r²SCAN+SOC run on MgZn2As2 (P-3m1, no. 164), holes in the valence band (remark: The undoped crystal's own electrons and holes change the coefficient by 10 μV/K or more up to 10¹⁹ per cm³ at 600 K and up to 10²⁰ at 900 K, and the second set's often at heavier doping and lower temperature too. Those values, of which some even have their sign reversed, hang on the gap, and on giving electrons and holes the same relaxation time. r2SCAN usually makes a gap too narrow. HSE06 gives these bands a gap of 0.58 eV) finished: 300 K Seebeck coefficient when doped to 1e+18 carriers per cubic centimeter = 467 μV K⁻¹, 300 K Seebeck coefficient when doped to 1e+19 carriers per cubic centimeter = 281 μV K⁻¹, 300 K Seebeck coefficient when doped to 1e+20 carriers per cubic centimeter = 124 μV K⁻¹, 300 K Seebeck coefficient when doped to 1e+21 carriers per cubic centimeter = 44 μV K⁻¹
HSE06+SOC run on Ba3(BO3)(PO4) (P6_3mc, no. 186), electrons as charge carriers finished: 300 K Seebeck coefficient when doped to 1e+18 carriers per cubic centimeter = -441 μV K⁻¹, 300 K Seebeck coefficient when doped to 1e+19 carriers per cubic centimeter = -248 μV K⁻¹, 300 K Seebeck coefficient when doped to 1e+20 carriers per cubic centimeter = -86 μV K⁻¹, 300 K Seebeck coefficient when doped to 1e+21 carriers per cubic centimeter = -15 μV K⁻¹
r²SCAN+SOC run on stannite Cu2HgGeS4 (I-42m, no. 121), holes in the valence band (remark: The undoped crystal's own electrons and holes change the coefficient by 10 μV/K or more up to 10¹⁹ per cm³ at 600 K and up to 10²⁰ at 900 K, and the second set's often at heavier doping and lower temperature too. Those values, of which some even have their sign reversed, hang on the gap, and on giving electrons and holes the same relaxation time. r2SCAN usually makes a gap too narrow. HSE06 gives these bands a gap of 1.09 eV) finished: 300 K Seebeck coefficient when doped to 1e+18 carriers per cubic centimeter = 562 μV K⁻¹, 300 K Seebeck coefficient when doped to 1e+19 carriers per cubic centimeter = 374 μV K⁻¹, 300 K Seebeck coefficient when doped to 1e+20 carriers per cubic centimeter = 206 μV K⁻¹, 300 K Seebeck coefficient when doped to 1e+21 carriers per cubic centimeter = 73 μV K⁻¹
r²SCAN+SOC run on KAlF4 (P4/mmm), holes (remark: The holes are so heavy that they may hop rather than move in bands, which the calculation assumes) finished: 300 K Seebeck coefficient when doped to 1e+18 carriers per cubic centimeter = 811 μV K⁻¹, 300 K Seebeck coefficient when doped to 1e+19 carriers per cubic centimeter = 613 μV K⁻¹, 300 K Seebeck coefficient when doped to 1e+20 carriers per cubic centimeter = 416 μV K⁻¹, 300 K Seebeck coefficient when doped to 1e+21 carriers per cubic centimeter = 226 μV K⁻¹
r²SCAN+SOC run on K2Cd(SeO3)2 (R-3m, no. 166), holes in the valence band (remark: The holes are so heavy that they may hop rather than move in bands, which the calculation assumes) finished: 300 K Seebeck coefficient when doped to 1e+18 carriers per cubic centimeter = 794 μV K⁻¹, 300 K Seebeck coefficient when doped to 1e+19 carriers per cubic centimeter = 595 μV K⁻¹, 300 K Seebeck coefficient when doped to 1e+20 carriers per cubic centimeter = 397 μV K⁻¹, 300 K Seebeck coefficient when doped to 1e+21 carriers per cubic centimeter = 195 μV K⁻¹
r²SCAN+SOC run on CsPO2F2 (Pnma, no. 62), electrons as charge carriers finished: 300 K Seebeck coefficient when doped to 1e+18 carriers per cubic centimeter = -410 μV K⁻¹, 300 K Seebeck coefficient when doped to 1e+19 carriers per cubic centimeter = -218 μV K⁻¹, 300 K Seebeck coefficient when doped to 1e+20 carriers per cubic centimeter = -71 μV K⁻¹
r²SCAN+SOC run on Bi4GeS7 (Cm, no. 8), electrons as charge carriers (remark: The undoped crystal's own electrons and holes change the coefficient by 10 μV/K or more up to 10¹⁹ per cm³ at 600 K and up to 10¹⁹ at 900 K, and the second set's often at heavier doping and lower temperature too. Those values hang on the gap, and on giving electrons and holes the same relaxation time. r2SCAN usually makes a gap too narrow. HSE06 gives these bands a gap of 0.56 eV) finished: 300 K Seebeck coefficient when doped to 1e+18 carriers per cubic centimeter = -334 μV K⁻¹, 300 K Seebeck coefficient when doped to 1e+19 carriers per cubic centimeter = -155 μV K⁻¹, 300 K Seebeck coefficient when doped to 1e+20 carriers per cubic centimeter = -48 μV K⁻¹
HSE06+SOC run on Cd5TeS4 (I-4m2), electrons finished: 300 K Seebeck coefficient when doped to 1e+18 carriers per cubic centimeter = -254 μV K⁻¹, 300 K Seebeck coefficient when doped to 1e+19 carriers per cubic centimeter = -94 μV K⁻¹, 300 K Seebeck coefficient when doped to 1e+20 carriers per cubic centimeter = -25 μV K⁻¹